Calculated properties

BF₃ adsorbed on clean Si(100)-(2×2), primitive cell, buckled dimers, coverage 0.85 per nm², reacted: split into BF2 (on Si) and F (on Si), 1 B-F bond opened by r²SCAN+rVV10 (remark: this method missed its lab check; other products may be lower) -> reaction energy for chemisorption from the gas, with reaction at the surface (negative = exothermic) -1.66 eV